Crystal  Case  Functional  Result
third intermediate (INT3) of Ge–O bond cleavage by the F⁻ anion in water, Ge(OH)–OGeOH GeO model cluster  3 further explicit waters, etchant at 1 mol/L, associative path; at this point: adduct  ωB97M-V/SMD//B3LYP-D4  Ge-O Wiberg bond order (bond to the leaving group) 0.44; intrinsic atomic orbital charge on the central Ge 0.84 e; intrinsic atomic orbital charge on the leaving O -0.76 e
the third transition state in the aqueous cleavage of the Ge-O bond of Ge(OGeH3)2(OH)-OGeH3 (a cluster model of GeO2) by HF  3 further explicit waters, etchant at 1 mol/L, associative path; at this point: Ge-O breaks  ωB97M-V/SMD//B3LYP-D4  Ge-O Wiberg bond order (bond to the leaving group) 0.08; intrinsic atomic orbital charge on the central Ge 1.79 e; intrinsic atomic orbital charge on the leaving O -0.85 e
second transition state in the aqueous cleavage of the Ge-O bond of Ge(OH)2F-OSiH3 (a cluster model of SiGe's oxide) by OH⁻  3 further explicit waters, etchant at 1 mol/L, associative path; at this point: H transfer  ωB97M-V/SMD//B3LYP-D4  Ge-O Wiberg bond order (bond to the leaving group) 0.67; intrinsic atomic orbital charge on the central Ge 1.73 e; intrinsic atomic orbital charge on the leaving O -1.00 e
second transition state in the aqueous cleavage of the Ge-O bond of Ge(OH)3-OH by OH⁻  3 further explicit waters, etchant at 1 mol/L, associative path; at this point: Ge-O breaks and 2 H transfers  ωB97M-V/SMD//B3LYP-D4  Ge-O Wiberg bond order (bond to the leaving group) 0.20; intrinsic atomic orbital charge on the central Ge 1.73 e; intrinsic atomic orbital charge on the leaving O -0.78 e
intermediate 1 in the scission of the Ge-O bond of GeO$_2$ (cluster model Ge(OGeH$_3$)(OH)$_2$-OGeH$_3$) by the HF$_2$⁻ anion in an aqueous medium  3 further explicit waters, etchant at 1 mol/L, associative path; at this point: adduct  ωB97M-V/SMD//B3LYP-D4  Ge-O Wiberg bond order (bond to the leaving group) 0.54; intrinsic atomic orbital charge on the central Ge 1.74 e; intrinsic atomic orbital charge on the leaving O -0.87 e; Ge-F Wiberg bond order (new bond) 0.46